First-principles data

Calculations on the aqueous conversion of [FeCl5(H2O)]²⁻ (octahedral, sextet) to [FeCl5]²⁻ (trigonal bipyramidal, sextet) (balanced by liquid water) with ωB97M-V/SMD//B3LYP-D4 with 12 explicit outer waters and a learned potential's vibrations (remark: not checked against measurements; unsure by about 10 kJ/mol) yield a standard Gibbs energy change (ΔG°, 25 °C) of 11.0 kJ/mol. With ωB97M-V/SMD//B3LYP-D4 with 12 explicit outer waters and a learned potential's vibrations, we obtain for the aqueous conversion of [Cd(CH2N5)(H2O)5]⁺ (octahedral, singlet, ligand bound by 1 ring N) to [Cd(CH2N5)(H2O)6]⁺ (capped octahedral, singlet, ligand bound by 1 ring N) (balanced by liquid water; ligand, in any protonation state: 5-aminotetrazolate) (remark: not checked against measurements; unsure by about 10 kJ/mol) a standard Gibbs energy change (ΔG°, 25 °C) of 25.0 kJ/mol. Calculations on the aqueous conversion of [PbCl(OH)(H2O)2] (seesaw, singlet) to [PbCl(OH)] (bent, singlet) (balanced with H2O(l)) with r2SCAN-D4/SMD//B3LYP-D4 with no outer waters (remark: not checked against measurements) yield a standard Gibbs energy change (ΔG°, 25 °C) of 5.4 kJ/mol. Calculations on the aqueous conversion of [Ca(C3H2O4)(H2O)7] (square antiprismatic, singlet, ligand bound by 1 carboxyl O) to [Ca(C3H2O4)(H2O)5] (pentagonal bipyramidal, singlet, ligand bound by 2 carboxyl O) (balanced by liquid water; ligand, in any protonation state: malonate) with r2SCAN-D4/SMD//B3LYP-D4 with no outer waters (remark: not checked against measurements) yield a standard Gibbs energy change (ΔG°, 25 °C) of -3.0 kJ/mol. With PBE0-D3(BJ)/SMD//B3LYP-D4 with no outer waters, we obtain for the aqueous conversion of [Ba(C2H4NO2)(H2O)8]⁺ (distorted tricapped trigonal prismatic, singlet, ligand bound by 1 carboxyl O) to [Ba(C2H4NO2)(H2O)6]⁺ (dodecahedral, singlet, ligand bound by 2 carboxyl O) (balanced by liquid water; ligand, in any protonation state: glycinate) (remark: not checked against measurements) a standard Gibbs energy change (ΔG°, 25 °C) of 2.8 kJ/mol. With r2SCAN-D4/SMD//B3LYP-D4 with no outer waters, we obtain for the aqueous conversion of [Zr(NCS)(OH)3(H2O)2] (distorted octahedral, singlet, ligand bound by 1 N) to [Zr(NCS)(OH)3(H2O)3] (capped octahedral, singlet, ligand bound by 1 N) (balanced by liquid water; ligand, in any protonation state: thiocyanate) (remark: not checked against measurements) a standard Gibbs energy change (ΔG°, 25 °C) of 30.1 kJ/mol. Calculations on the aqueous conversion of [ZnF3(OH)(H2O)]²⁻ (trigonal bipyramidal, singlet) to [ZnF3(OH)]²⁻ (tetrahedral, singlet) (balanced with H2O(l)) with ωB97M-V/SMD//B3LYP-D4 with 12 explicit outer waters and a learned potential's vibrations (remark: not checked against measurements; unsure by about 10 kJ/mol) yield a standard Gibbs energy change (ΔG°, 25 °C) of 22.0 kJ/mol. Calculations on the aqueous conversion of [Zr(C2H5O2)(OH)3(H2O)] (distorted octahedral, singlet, ligand bound by 1 alcohol O and 1 alcohol OH, protonated at coordinated alcohol O) to [Zr(C2H6O2)(OH)4(H2O)] (octahedral, singlet, ligand bound by 1 alcohol OH, protonated at alcohol O and coordinated alcohol O) (balanced by liquid water; ligand, in any protonation state: ethylene glycol) with ωB97M-V/SMD//B3LYP-D4 with no outer waters (remark: not checked against measurements) yield a standard Gibbs energy change (ΔG°, 25 °C) of 15.8 kJ/mol.